Relaxed structures from a DFT study of P substituting for Si at the coincidence interface of Si-terminated NiSi2(111) with Ti-terminated TiN(111)

They can include metastable forms and reference structures, such as a clean host or a free molecule. Learned potentials proposed many of the starting structures, and made any amorphous part.

A periodic cell (N36Ni35PSi69Ti48), relaxed in r2SCAN with the first 45 atoms held:
189
Lattice="9.52 3.2978 0 -7.616 6.5957 0 0 0 25.4853" pbc="T T T"
N 3.16 1.16 19.832
N 0.298 1.735 19.925
N 5.089 3.35 19.925
N -3.524 4.99 19.925
N -2.553 2.259 19.969
N 7.909 2.808 19.999
N 2.236 3.923 19.963
N -0.642 4.45 19.999
N -6.387 5.575 19.963
N 4.115 6.116 19.999
N 1.256 6.656 20.042
N -1.602 7.174 19.963
Ti 4.713 1.685 20.968
Ti 1.928 2.243 20.968
Ti -4.779 6.147 20.968
Ti -0.06 0.109 21.111
Ti 3.859 4.474 21.111
Ti -1.936 5.493 21.111
Ti -0.968 2.774 21.222
Ti -3.791 3.374 21.222
Ti 6.621 3.927 21.222
Ti 0.981 4.978 21.207
Ti 2.846 7.258 21.207
Ti -0.061 7.733 21.207
Si 1.123 2.339 23.24
Si 5.199 2.334 23.24
Si -4.46 5.403 23.24
Si 2.999 5.609 23.225
Si -0.523 5.67 23.225
Si 1.291 8.69 23.225
Si -2.553 2.259 23.274
Ni 3.16 1.16 23.7
Ni -0.689 1.115 23.899
Ni -2.493 4.446 23.899
Ni 5.044 4.515 23.899
Ni 1.221 4.475 24.158
Ni 3.162 7.718 24.158
Ni -0.617 7.777 24.158
Si -0.659 3.339 24.746
Si 3.171 3.349 24.654
Si 6.956 3.378 24.746
Si -6.358 6.672 24.654
Si -2.567 6.651 24.654
Si 5.086 6.657 24.746
Si 1.256 6.656 24.872
Si 3.159 1.16 0.649
Si -0.653 1.155 0.756
Si -2.547 4.457 0.755
Si 5.061 4.464 0.755
Si 1.255 4.464 0.907
Si -0.644 7.752 0.906
Si 3.153 7.754 0.907
Ni -0.675 3.337 1.601
Ni 3.196 3.333 1.553
Ni 6.961 3.392 1.601
Ni -2.593 6.636 1.554
Ni 5.094 6.645 1.6
Ni -6.358 6.701 1.554
Ni 1.255 6.657 1.705
Si 5.073 2.239 2.353
Si -2.553 2.259 2.413
Si 1.268 2.277 2.353
Si -0.672 5.549 2.371
Si 3.178 5.54 2.371
Si -4.478 5.558 2.353
Si 1.261 8.879 2.372
Si 3.189 3.342 3.898
Si -0.659 3.353 3.931
Si 6.968 3.369 3.932
Si -2.581 6.637 3.899
Si 5.073 6.649 3.931
Si -6.363 6.689 3.9
Si 1.255 6.655 3.98
Ni 5.09 2.224 4.684
Ni 1.271 2.3 4.684
Ni -4.5 5.55 4.684
Ni 3.165 5.543 4.697
Ni -0.663 5.558 4.697
Ni 1.263 8.866 4.697
Ni -2.554 2.259 4.76
Si -0.614 1.166 5.464
Si 3.159 1.159 5.472
Si 5.051 4.423 5.465
Si -2.576 4.484 5.466
Si 1.25 4.476 5.51
Si -0.63 7.75 5.51
Si 3.145 7.74 5.51
Si 5.06 2.227 7.037
Si 1.283 2.274 7.037
Si 3.137 5.535 7.046
Si -4.484 5.575 7.037
Si -0.658 5.587 7.046
Si 1.284 8.847 7.046
Si -2.554 2.259 7.062
Ni -0.593 1.136 7.753
Ni 3.158 1.16 7.758
Ni 5.013 4.42 7.754
Ni -2.561 4.52 7.755
Ni 1.241 4.485 7.851
Ni 3.142 7.73 7.851
Ni -0.62 7.754 7.85
Si -0.673 3.342 8.504
Si 6.964 3.388 8.503
Si 5.09 6.644 8.504
Si 3.108 3.265 8.723
Si -6.257 6.66 8.723
Si -2.61 6.746 8.723
Si 1.254 6.656 8.702
Si -0.558 1.098 10.053
Si 4.963 4.409 10.054
Si -2.547 4.568 10.054
Si 1.212 4.46 10.203
Si 3.177 7.718 10.203
Si -0.627 7.792 10.203
Ni -0.778 3.313 10.745
Ni 6.991 3.493 10.745
Ni 5.166 6.568 10.745
Ni 3.043 3.401 11.098
Ni -6.341 6.535 11.097
Ni -2.46 6.735 11.097
Ni 1.254 6.657 11.078
Si 0.93 2.227 11.681
Si 5.197 2.555 11.68
Si -4.27 5.292 11.68
Si -0.639 5.45 11.681
Si 3.246 5.621 11.683
Si 1.155 8.899 11.681
Si 3.158 1.16 11.783
P -2.554 2.26 11.783
Ti -0.948 2.854 13.688
Ti -3.871 3.353 13.688
Ti 6.678 3.87 13.688
Ti 0.968 5.043 13.734
Ti 2.796 7.216 13.737
Ti 0 7.713 13.735
Ti 0.015 0.078 13.829
Ti 3.792 4.425 13.83
Ti -1.947 5.576 13.828
Ti 4.736 1.666 13.896
Ti 1.934 2.275 13.896
Ti -4.809 6.139 13.896
N -1.282 1.181 14.903
N -2.255 3.9 14.902
N 5.397 4.995 14.904
N 1.556 0.643 15.024
N 6.36 2.246 14.952
N 3.512 2.807 15.025
N 0.619 3.39 14.952
N -5.118 4.442 14.953
N 2.536 5.575 14.963
N -0.322 6.088 14.962
N -3.208 6.626 15.024
N 1.551 8.307 14.962
Ti -2.553 2.26 16.131
Ti 3.159 1.161 16.222
Ti 0.282 1.724 16.186
Ti 7.91 2.81 16.166
Ti 5.086 3.37 16.186
Ti 2.211 3.924 16.199
Ti -0.646 4.45 16.166
Ti -3.507 4.982 16.185
Ti -6.377 5.554 16.198
Ti 4.116 6.114 16.167
Ti 1.255 6.657 16.193
Ti -1.589 7.195 16.198
N -0.04 0.059 17.455
N 4.769 1.715 17.452
N 1.874 2.277 17.451
N -0.98 2.812 17.455
N -3.818 3.345 17.454
N 6.659 3.919 17.455
N 3.804 4.481 17.455
N 0.939 5.017 17.464
N -1.903 5.537 17.455
N -4.781 6.084 17.452
N 2.833 7.202 17.465
N -0.006 7.75 17.464
Ti 1.554 0.606 18.687
Ti -1.286 1.158 18.739
Ti 6.364 2.26 18.734
Ti 3.482 2.827 18.688
Ti 0.605 3.385 18.734
Ti -2.232 3.906 18.739
Ti -5.106 4.431 18.734
Ti 5.38 5.011 18.739
Ti -3.174 6.643 18.687
Ti 2.52 5.566 18.767
Ti -0.321 6.107 18.767
Ti 1.567 8.297 18.768

A periodic cell (N36Ni35PSi69Ti48), relaxed in r2SCAN with the first 45 atoms held:
189
Lattice="9.52 3.2978 0 -7.616 6.5957 0 0 0 25.4853" pbc="T T T"
N 3.16 1.16 19.832
N 0.298 1.735 19.925
N 5.089 3.35 19.925
N -3.524 4.99 19.925
N -2.553 2.259 19.969
N 7.909 2.808 19.999
N 2.236 3.923 19.963
N -0.642 4.45 19.999
N -6.387 5.575 19.963
N 4.115 6.116 19.999
N 1.256 6.656 20.042
N -1.602 7.174 19.963
Ti 4.713 1.685 20.968
Ti 1.928 2.243 20.968
Ti -4.779 6.147 20.968
Ti -0.06 0.109 21.111
Ti 3.859 4.474 21.111
Ti -1.936 5.493 21.111
Ti -0.968 2.774 21.222
Ti -3.791 3.374 21.222
Ti 6.621 3.927 21.222
Ti 0.981 4.978 21.207
Ti 2.846 7.258 21.207
Ti -0.061 7.733 21.207
Si 1.123 2.339 23.24
Si 5.199 2.334 23.24
Si -4.46 5.403 23.24
Si 2.999 5.609 23.225
Si -0.523 5.67 23.225
Si 1.291 8.69 23.225
Si -2.553 2.259 23.274
Ni 3.16 1.16 23.7
Ni -0.689 1.115 23.899
Ni -2.493 4.446 23.899
Ni 5.044 4.515 23.899
Ni 1.221 4.475 24.158
Ni 3.162 7.718 24.158
Ni -0.617 7.777 24.158
Si -0.659 3.339 24.746
Si 3.171 3.349 24.654
Si 6.956 3.378 24.746
Si -6.358 6.672 24.654
Si -2.567 6.651 24.654
Si 5.086 6.657 24.746
Si 1.256 6.656 24.872
Si 3.155 1.171 0.65
Si -0.658 1.165 0.756
Si -2.549 4.472 0.757
Si 5.056 4.476 0.756
Si 1.25 4.475 0.908
Si -0.648 7.765 0.907
Si 3.148 7.766 0.907
Ni -0.68 3.347 1.601
Ni 3.191 3.345 1.553
Ni 6.954 3.406 1.6
Ni -6.364 6.714 1.555
Ni -2.597 6.656 1.56
Ni 5.091 6.662 1.596
Ni 1.251 6.669 1.707
Si -2.561 2.275 2.413
Si 1.263 2.292 2.356
Si 5.067 2.26 2.365
Si -4.483 5.576 2.353
Si -0.677 5.562 2.37
Si 3.177 5.555 2.367
Si 1.253 8.894 2.369
Si -0.67 3.374 3.932
Si 3.18 3.369 3.901
Si 6.958 3.399 3.933
Si -6.373 6.715 3.902
Si -2.587 6.673 3.908
Si 5.063 6.681 3.927
Si 1.247 6.68 3.982
Ni 1.262 2.325 4.69
Ni 5.082 2.268 4.705
Ni -4.508 5.583 4.683
Ni -0.675 5.579 4.691
Ni 3.164 5.57 4.688
Ni 1.249 8.893 4.691
Ni -2.572 2.29 4.757
Si -0.632 1.196 5.458
Si 3.151 1.192 5.479
Si -2.59 4.514 5.465
Si 1.248 4.508 5.503
Si 5.04 4.467 5.499
Si -0.641 7.774 5.507
Si 3.135 7.772 5.5
Si 1.28 2.311 7.046
Si -4.503 5.623 7.041
Si -0.665 5.614 7.039
Si 3.136 5.584 7.041
Si 1.263 8.889 7.041
Si -2.576 2.305 7.066
Si 5.053 2.287 7.061
Ni -0.62 1.183 7.74
Ni 3.158 1.207 7.762
Ni 1.252 4.533 7.835
Ni 5.008 4.497 7.815
Ni -2.579 4.554 7.751
Ni -0.633 7.771 7.841
Ni 3.12 7.783 7.823
Si -0.666 3.388 8.468
Si 6.955 3.41 8.487
Si 5.051 6.732 8.553
Si 3.116 3.316 8.748
Si -6.284 6.724 8.72
Si 1.259 6.705 8.711
Si -2.627 6.773 8.745
Si -2.55 4.561 10.027
Si -0.675 1.199 10.053
Si 4.98 4.519 10.131
Si 1.231 4.506 10.184
Si -0.642 7.795 10.191
Si 3.133 7.832 10.209
Ni -0.757 3.41 10.698
Ni 6.94 3.441 10.714
Ni 5.103 6.723 10.811
Ni -6.504 6.698 11.014
Ni 3.045 3.45 11.126
Ni -2.448 6.749 11.129
Ni 1.243 6.689 11.085
Si -2.54 2.254 11.646
Si 3.101 1.108 11.711
Si 0.906 2.314 11.665
Si 5.143 2.582 11.685
Si -0.614 5.483 11.677
Si 3.221 5.663 11.683
Si 1.129 8.931 11.672
P -3.746 5.149 12.023
Ti -0.922 2.85 13.704
Ti -3.851 3.363 13.732
Ti 6.671 3.86 13.695
Ti 0.975 5.034 13.732
Ti 2.788 7.206 13.738
Ti -0.004 7.696 13.723
Ti 0.01 0.081 13.822
Ti 3.802 4.424 13.818
Ti -1.947 5.56 13.834
Ti 4.733 1.656 13.89
Ti 1.939 2.259 13.871
Ti -4.81 6.118 13.86
N -1.285 1.178 14.898
N 6.356 2.237 14.943
N -2.244 3.892 14.925
N 5.401 4.982 14.909
N 1.557 0.634 15.012
N 3.51 2.801 15.01
N 0.629 3.385 14.956
N -5.116 4.437 14.953
N 2.541 5.569 14.964
N -0.304 6.088 14.968
N -3.215 6.618 15.021
N 1.55 8.304 14.955
Ti -2.547 2.248 16.143
Ti 3.156 1.16 16.214
Ti 0.278 1.722 16.181
Ti 7.91 2.806 16.16
Ti 5.085 3.361 16.184
Ti 2.215 3.917 16.194
Ti -0.642 4.449 16.17
Ti -3.51 4.984 16.198
Ti -6.372 5.544 16.19
Ti 4.119 6.108 16.168
Ti 1.26 6.653 16.196
Ti -1.588 7.193 16.193
N 4.769 1.71 17.449
N 1.876 2.273 17.447
N -0.038 0.055 17.451
N -0.977 2.809 17.455
N -3.816 3.343 17.458
N 6.66 3.913 17.455
N 3.806 4.477 17.454
N 0.943 5.015 17.465
N -1.901 5.535 17.456
N -4.782 6.083 17.451
N 2.834 7.202 17.464
N -0.006 7.747 17.462
Ti 1.556 0.605 18.682
Ti -1.285 1.157 18.74
Ti 6.364 2.26 18.732
Ti 3.483 2.825 18.687
Ti 0.607 3.381 18.731
Ti -2.231 3.904 18.742
Ti -5.107 4.43 18.735
Ti 5.38 5.01 18.74
Ti -3.174 6.642 18.686
Ti 2.521 5.565 18.767
Ti -0.32 6.106 18.768
Ti 1.567 8.296 18.767

A periodic cell (N36Ni35PSi69Ti48), relaxed in r2SCAN with the first 45 atoms held:
189
Lattice="9.52 3.2978 0 -7.616 6.5957 0 0 0 25.4853" pbc="T T T"
N 3.16 1.16 19.832
N 0.298 1.735 19.925
N 5.089 3.35 19.925
N -3.524 4.99 19.925
N -2.553 2.259 19.969
N 7.909 2.808 19.999
N 2.236 3.923 19.963
N -0.642 4.45 19.999
N -6.387 5.575 19.963
N 4.115 6.116 19.999
N 1.256 6.656 20.042
N -1.602 7.174 19.963
Ti 4.713 1.685 20.968
Ti 1.928 2.243 20.968
Ti -4.779 6.147 20.968
Ti -0.06 0.109 21.111
Ti 3.859 4.474 21.111
Ti -1.936 5.493 21.111
Ti -0.968 2.774 21.222
Ti -3.791 3.374 21.222
Ti 6.621 3.927 21.222
Ti 0.981 4.978 21.207
Ti 2.846 7.258 21.207
Ti -0.061 7.733 21.207
Si 1.123 2.339 23.24
Si 5.199 2.334 23.24
Si -4.46 5.403 23.24
Si 2.999 5.609 23.225
Si -0.523 5.67 23.225
Si 1.291 8.69 23.225
Si -2.553 2.259 23.274
Ni 3.16 1.16 23.7
Ni -0.689 1.115 23.899
Ni -2.493 4.446 23.899
Ni 5.044 4.515 23.899
Ni 1.221 4.475 24.158
Ni 3.162 7.718 24.158
Ni -0.617 7.777 24.158
Si -0.659 3.339 24.746
Si 3.171 3.349 24.654
Si 6.956 3.378 24.746
Si -6.358 6.672 24.654
Si -2.567 6.651 24.654
Si 5.086 6.657 24.746
Si 1.256 6.656 24.872
Si 3.157 1.154 0.647
Si -0.655 1.147 0.755
Si -2.546 4.451 0.755
Si 5.058 4.458 0.754
Si 1.252 4.457 0.906
Si -0.647 7.745 0.906
Si 3.153 7.745 0.906
Ni -6.358 6.692 1.549
Ni -0.675 3.325 1.6
Ni 3.192 3.325 1.551
Ni 6.956 3.384 1.599
Ni -2.597 6.629 1.556
Ni 5.097 6.638 1.596
Ni 1.253 6.649 1.707
Si -2.554 2.248 2.413
Si 5.068 2.231 2.352
Si 1.267 2.264 2.354
Si -4.482 5.548 2.355
Si -0.674 5.537 2.365
Si 3.18 5.532 2.364
Si 1.258 8.873 2.367
Si -0.661 3.329 3.931
Si 3.183 3.327 3.896
Si 6.96 3.353 3.929
Si -2.587 6.621 3.9
Si 5.075 6.633 3.926
Si -6.365 6.671 3.895
Si 1.252 6.64 3.98
Ni 5.081 2.21 4.684
Ni 1.27 2.273 4.687
Ni -4.508 5.53 4.688
Ni -0.67 5.533 4.686
Ni 3.171 5.529 4.684
Ni 1.257 8.857 4.689
Ni -2.555 2.236 4.76
Si -0.617 1.15 5.476
Si 3.157 1.135 5.48
Si 5.049 4.405 5.472
Si -2.583 4.461 5.461
Si 1.254 4.455 5.487
Si -0.636 7.728 5.487
Si 3.133 7.724 5.508
Si 1.291 2.24 7.041
Si 5.054 2.198 7.037
Si -4.505 5.543 7.043
Si -0.668 5.547 7.03
Si 3.144 5.516 7.03
Si 1.27 8.839 7.035
Si -2.56 2.23 7.064
Ni -2.578 4.478 7.748
Ni -0.598 1.126 7.776
Ni 3.165 1.12 7.772
Ni 5.016 4.395 7.772
Ni 1.259 4.458 7.807
Ni -0.625 7.714 7.809
Ni 3.103 7.71 7.85
Si -0.663 3.341 8.487
Si 6.964 3.344 8.479
Si 5.054 6.625 8.489
Si 3.128 3.232 8.725
Si -6.272 6.642 8.738
Si 1.226 6.613 8.702
Si -2.596 6.686 8.731
Si -2.604 4.442 10.044
Si -0.602 1.119 10.087
Si 1.266 4.407 10.143
Si 4.999 4.396 10.092
Si -0.649 7.765 10.149
Si 3.093 7.702 10.207
Ni -0.726 3.361 10.724
Ni 7 3.411 10.709
Ni 5.039 6.568 10.725
Ni 3.075 3.346 11.104
Ni -6.364 6.518 11.106
Ni -2.406 6.622 11.102
Ni 1.158 6.581 11.1
Si -2.578 2.248 11.647
Si 0.918 2.193 11.689
Si 5.233 2.501 11.687
Si -4.259 5.251 11.698
Si 3.174 5.57 11.669
Si 1.148 8.848 11.679
Si 3.179 1.114 11.775
P -0.633 5.334 11.814
Ti -0.934 2.866 13.682
Ti -3.873 3.366 13.707
Ti 6.673 3.86 13.701
Ti 0.97 5.056 13.748
Ti 2.796 7.221 13.716
Ti 0.014 0.084 13.817
Ti 3.795 4.43 13.827
Ti -1.947 5.574 13.824
Ti 0 7.728 13.755
Ti 4.732 1.667 13.904
Ti 1.937 2.278 13.889
Ti -4.809 6.14 13.894
N -1.282 1.186 14.895
N 0.62 3.393 14.95
N -2.252 3.903 14.903
N 5.4 4.997 14.901
N 1.554 0.645 15.021
N 6.357 2.248 14.963
N 3.51 2.813 15.025
N -5.118 4.445 14.956
N 2.543 5.581 14.966
N -0.323 6.093 14.967
N -3.21 6.631 15.029
N 1.556 8.309 14.963
Ti -2.55 2.261 16.129
Ti 3.156 1.165 16.224
Ti 0.28 1.728 16.181
Ti 7.912 2.816 16.169
Ti 5.086 3.374 16.188
Ti 2.209 3.924 16.199
Ti -0.647 4.452 16.169
Ti -3.506 4.985 16.186
Ti -6.376 5.554 16.195
Ti 4.12 6.116 16.167
Ti 1.257 6.66 16.197
Ti -1.588 7.199 16.202
N -0.038 0.061 17.454
N 4.768 1.716 17.453
N 1.873 2.279 17.451
N -0.979 2.813 17.455
N -3.817 3.347 17.455
N 6.66 3.921 17.456
N 3.803 4.483 17.456
N 0.94 5.019 17.465
N -1.903 5.538 17.457
N -4.782 6.086 17.451
N 2.834 7.205 17.465
N -0.005 7.752 17.466
Ti 1.554 0.608 18.687
Ti -1.286 1.16 18.739
Ti 6.364 2.261 18.735
Ti 3.483 2.828 18.688
Ti 0.606 3.385 18.734
Ti -2.232 3.906 18.739
Ti -5.106 4.432 18.734
Ti 5.381 5.012 18.741
Ti -3.174 6.643 18.687
Ti 2.521 5.567 18.767
Ti -0.32 6.107 18.769
Ti 1.567 8.297 18.768

A periodic cell (N36Ni35PSi69Ti48), relaxed in r2SCAN with the first 45 atoms held:
189
Lattice="9.52 3.2978 0 -7.616 6.5957 0 0 0 25.4853" pbc="T T T"
N 3.16 1.16 19.832
N 0.298 1.735 19.925
N 5.089 3.35 19.925
N -3.524 4.99 19.925
N -2.553 2.259 19.969
N 7.909 2.808 19.999
N 2.236 3.923 19.963
N -0.642 4.45 19.999
N -6.387 5.575 19.963
N 4.115 6.116 19.999
N 1.256 6.656 20.042
N -1.602 7.174 19.963
Ti 4.713 1.685 20.968
Ti 1.928 2.243 20.968
Ti -4.779 6.147 20.968
Ti -0.06 0.109 21.111
Ti 3.859 4.474 21.111
Ti -1.936 5.493 21.111
Ti -0.968 2.774 21.222
Ti -3.791 3.374 21.222
Ti 6.621 3.927 21.222
Ti 0.981 4.978 21.207
Ti 2.846 7.258 21.207
Ti -0.061 7.733 21.207
Si 1.123 2.339 23.24
Si 5.199 2.334 23.24
Si -4.46 5.403 23.24
Si 2.999 5.609 23.225
Si -0.523 5.67 23.225
Si 1.291 8.69 23.225
Si -2.553 2.259 23.274
Ni 3.16 1.16 23.7
Ni -0.689 1.115 23.899
Ni -2.493 4.446 23.899
Ni 5.044 4.515 23.899
Ni 1.221 4.475 24.158
Ni 3.162 7.718 24.158
Ni -0.617 7.777 24.158
Si -0.659 3.339 24.746
Si 3.171 3.349 24.654
Si 6.956 3.378 24.746
Si -6.358 6.672 24.654
Si -2.567 6.651 24.654
Si 5.086 6.657 24.746
Si 1.256 6.656 24.872
Si 3.159 1.16 0.649
Si -0.654 1.154 0.756
Si -2.545 4.457 0.755
Si 5.059 4.466 0.755
Si 1.254 4.464 0.907
Si -0.645 7.753 0.906
Si 3.153 7.754 0.907
Ni -0.674 3.333 1.6
Ni 3.195 3.334 1.553
Ni 6.957 3.393 1.601
Ni -2.593 6.637 1.554
Ni 5.097 6.648 1.6
Ni -6.358 6.701 1.554
Ni 1.255 6.657 1.705
Si 5.07 2.239 2.355
Si -2.553 2.26 2.415
Si 1.269 2.276 2.356
Si -0.672 5.546 2.368
Si 3.18 5.542 2.368
Si -4.478 5.561 2.356
Si 1.258 8.88 2.369
Si -0.658 3.347 3.931
Si 3.189 3.344 3.898
Si 6.962 3.371 3.932
Si -2.58 6.636 3.899
Si -6.364 6.689 3.9
Si 5.076 6.654 3.931
Si 1.254 6.656 3.979
Ni 5.085 2.223 4.689
Ni 1.275 2.297 4.689
Ni -0.663 5.549 4.692
Ni 3.172 5.548 4.692
Ni -4.5 5.555 4.689
Ni 1.255 8.87 4.692
Ni -2.554 2.26 4.763
Si -0.614 1.167 5.468
Si 3.158 1.159 5.486
Si 5.051 4.423 5.468
Si -2.578 4.485 5.469
Si 1.257 4.477 5.502
Si -0.634 7.743 5.502
Si 3.14 7.748 5.502
Si 5.056 2.221 7.041
Si 1.29 2.275 7.041
Si 3.147 5.546 7.038
Si -4.489 5.581 7.042
Si -0.655 5.572 7.038
Si 1.269 8.851 7.039
Si -2.555 2.26 7.067
Ni -0.594 1.142 7.761
Ni 3.158 1.161 7.783
Ni 5.017 4.418 7.762
Ni -2.566 4.518 7.763
Ni 1.264 4.49 7.836
Ni -0.628 7.731 7.835
Ni 3.126 7.749 7.836
Si -0.659 3.356 8.477
Si 6.968 3.368 8.476
Si 5.069 6.651 8.477
Si 3.123 3.27 8.741
Si -6.269 6.672 8.74
Si -2.615 6.731 8.742
Si 1.254 6.657 8.694
Si -0.585 1.143 10.072
Si 5.013 4.411 10.073
Si -2.572 4.524 10.074
Si 1.26 4.462 10.193
Si -0.65 7.749 10.193
Si 3.15 7.76 10.193
Ni -0.733 3.379 10.705
Ni 7.024 3.422 10.704
Ni 5.086 6.576 10.704
Ni 3.073 3.364 11.145
Ni -6.325 6.581 11.143
Ni -2.507 6.729 11.146
Ni 1.254 6.657 11.073
Si -2.555 2.26 11.656
Si 0.861 2.258 11.724
Si 5.257 2.6 11.723
Si -4.263 5.219 11.723
Si -0.643 5.475 11.675
Si 3.227 5.606 11.677
Si 1.178 8.891 11.675
P 3.157 1.16 11.801
Ti -0.937 2.858 13.709
Ti -3.879 3.361 13.708
Ti 6.676 3.859 13.709
Ti 0.972 5.042 13.729
Ti 2.796 7.221 13.732
Ti -0.003 7.709 13.729
Ti 0.007 0.082 13.829
Ti 3.8 4.429 13.83
Ti -1.946 5.566 13.829
Ti 4.728 1.664 13.881
Ti 1.94 2.268 13.881
Ti -4.806 6.147 13.881
N -1.282 1.185 14.907
N -2.258 3.897 14.906
N 5.401 4.994 14.907
N 1.555 0.642 15.02
N 6.355 2.242 14.955
N 3.512 2.809 15.02
N 0.625 3.387 14.955
N -5.119 4.448 14.955
N 2.535 5.575 14.961
N -0.322 6.089 14.961
N -3.206 6.626 15.02
N 1.551 8.306 14.961
Ti -2.553 2.26 16.138
Ti 3.159 1.16 16.22
Ti 0.282 1.723 16.185
Ti 7.912 2.811 16.167
Ti 5.084 3.37 16.186
Ti 2.209 3.922 16.194
Ti -0.647 4.452 16.167
Ti -3.506 4.983 16.185
Ti -6.374 5.552 16.194
Ti 4.116 6.112 16.168
Ti 1.255 6.657 16.194
Ti -1.589 7.198 16.193
N 1.876 2.277 17.45
N -4.782 6.086 17.45
N -0.04 0.058 17.455
N 4.768 1.713 17.45
N -0.978 2.812 17.456
N -3.818 3.347 17.456
N 6.659 3.917 17.456
N 3.804 4.481 17.455
N 0.94 5.017 17.464
N -1.903 5.537 17.455
N 2.832 7.204 17.464
N -0.007 7.749 17.464
Ti 1.554 0.607 18.686
Ti -1.286 1.158 18.741
Ti 6.363 2.259 18.733
Ti 3.483 2.827 18.687
Ti 0.606 3.384 18.733
Ti -2.232 3.906 18.741
Ti -5.106 4.432 18.733
Ti 5.38 5.011 18.741
Ti -3.174 6.642 18.687
Ti 2.521 5.566 18.767
Ti -0.321 6.106 18.768
Ti 1.567 8.297 18.768
